Simulation summary

Calculations on the gas-phase dissociative electron attachment e⁻ + YEt2(OH) → YEt(OH)⁻ + C2H5 with B2GP-PLYP-D3(BJ)//ωB97X-D3(BJ) (remark: not checked against measurements) yield a thermochemical threshold at 0 K of 1.79 eV. With B2GP-PLYP-D3(BJ)//ωB97X-D3(BJ), we obtain for the gas-phase ion-pair formation e⁻ + Pd(OH)(Me-amd) → Pd(OH)⁻ + Me-amd⁺ (rearranged) + e⁻ (Me-amd: N,N'-dimethylacetamidinato) (remark: not checked against measurements) a thermochemical threshold at 0 K of 9.57 eV. Calculations on the gas-phase ion-pair formation e⁻ + Hf(NMe2)3(OAc) → Hf(NMe2)3⁺ + OAc⁻ + e⁻ with ωB97M-V//ωB97X-D3(BJ) (remark: not checked against measurements) yield a thermochemical threshold at 0 K of 8.03 eV. With CCSD(T)//ωB97X-D3(BJ), we obtain for the gas-phase dissociative ionization e⁻ + Mg(OH)(Me-amd) → Mg(Me-amd) + OH⁺ + 2 e⁻ (Me-amd: N,N'-dimethylacetamidinato) (remark: not checked against measurements) a thermochemical threshold at 0 K of 17.90 eV.